First-principles data

Formula & Symmetry & Case & Functional & Remark & Axial ⁹¹Zr hyperfine coupling b (A∥ = a + 2b) [MHz] \\
\hline
monoclinic O2Zr & P21/c, No. 14 & La substitutional on Zr complexed with a N substitutional on O, charge +1, spin 1/2, on the O site with 3 Zr at a mean 2.09 Å, about C1 symmetry, nucleus: Zr with 7 O at 2.06 to 2.33 Å, 3.22 Å from the atom with the most spin & r2SCAN on HSE06 geometries & the isotropic part lacks core polarization; in a test radical the isotropic part was over 25% off the all-electron value & -1.86 \\